DFT results

Q: What does r2SCAN+rVV10 give for an individual Sb atom on an uncovered ZrN(100) substrate (remark: the program warned about an electronic state)?
A: The distance to the closest N atom at the energetically most favorable site is 2.17 Å, the zad − z_top(clean) at the lowest-energy site is 2.00 Å, the Bader charge in the most favourable adsorption site is -0.49 e and the magnitude of the adatom's Hirshfeld magnetic moment (spin only) at the lowest-energy site is 0.00 μ_B.

Q: What does rev-vdW-DF2 give for an individual chromium atom on otherwise adsorbate-free W₂N(001) with a tetragonal β-Mo₂N-type lattice (remark: the surface is metastable, as it has a lower form)?
A: The minimum adatom–N distance at the TS of the lowest-barrier hop is 2.42 Å, the transition-state height above the clean surface's topmost atom, for the lowest-barrier hop is 1.79 Å, the atoms-in-molecules (AIM) charge at the saddle point of the minimum-barrier hop is 0.29 e and the absolute Hirshfeld spin moment of the adatom at the saddle point of the easiest hop is 3.86 μ_B.